DFT results

At the DFT-PBE level, cubic Sn3Ge5 (space group P-43m) shows a crystal density of 5.247 g cm⁻³, a mean nearest-neighbor separation of 2.597 Å, a cell parameter a of 6.106 Å, a mean nearest-neighbour (NN) distance of tin for a coordination number of 4 of 2.677 Å and a mean nearest-neighbour (NN) distance of germanium for a coordination number of 4 of 2.626 Å.
At the DFT-r2SCAN level, the (11-20) trigonal NiCuAl3 surface (space group P-3m1) (t_film = 6.1 Å) shows a mean nearest-neighbor separation of 2.410 Å, a film thickness (nucleus to nucleus) of 4.372 Å and a separation of the closest pair of atoms of 2.356 Å.
In experiments on PbS (Fm-3m), the ionisation energy is 5 eV (photoemission threshold). According to HSEsol, the (110) facet of galena (lead sulfide) (t_film = 12.5 Å) has an ionization potential (IP) of 4.95 eV.
At the DFT-PBEsol level, the (10-10) wurtzite magnesium oxide surface (space group P63mc) (t_film = 8.6 Å) shows a mean nearest-neighbor separation of 1.921 Å, a film thickness (nucleus to nucleus) of 6.529 Å and a separation of the closest pair of atoms of 1.886 Å.
According to DFT-PBE, Mg5In2 (space group C2/m) has a formation enthalpy of -0.08 eV atom⁻¹.
In the lab, ZnS (P63mc) shows a band gap of 3.85 eV (4H). At the DFT (LDA) level, 4H-zinc sulfide shows a computed energy band gap of 1.97 eV.
According to DFT-PBEsol, a Vac_As× center (site 1 of 2) in rhombohedral Sn4As3 (space group R-3m) (28 atoms per supercell) has a mean density of states in a window of roughly ±0.4 eV centred on EF of 0.375 states/eV per atom.
According to DFT-r2SCAN, a Bi_Ta center in a sheet of TaMoSe4 (Bi doping level: 25%) has a mean density of states in a window of roughly ±0.4 eV centred on EF of 0.325 states/eV per atom.
At the DFT-PBEsol level, the (001) pyrite-type nickel disulfide surface (space group Pa-3) (t_film = 8.3 Å) shows a mean nearest-neighbor separation of 2.149 Å, a film thickness (nucleus to nucleus) of 6.835 Å and a separation of the closest pair of atoms of 2.082 Å.
At the MACE-MPA-0 (machine-learned potential) level, orthorhombic Y2InN3 (space group Pmmm) shows a formation enthalpy of -1.05 eV atom⁻¹.
At the DFT-PBE level, the (001) columbite-type tin dioxide surface (t_film = 7.9 Å) shows a mean nearest-neighbor separation of 2.042 Å, a film thickness (nucleus to nucleus) of 7.202 Å and a separation of the closest pair of atoms of 1.996 Å.
According to vdW-DF-C09, orthorhombic HfZr2TiN2 (space group Amm2) has a mean density of states in a window of roughly ±0.2 eV centred on EF of 0.507 states/eV per atom.